Calculated properties

the ordered SnS0.5Se0.5(11-20) surface in R-3m, No. 166 (slab thickness = 8.3 Å) was studied in DFT-PBEsol, where its electron affinity equals 3.83 eV.
Within DFT-PBE, a neutral oxygen monovacancy (site 3 of 6) in La3YO6 in P3m1, No. 156 (30-atom supercell, referenced to the pure elements) is found to have a defect formation energy of 6.01 eV.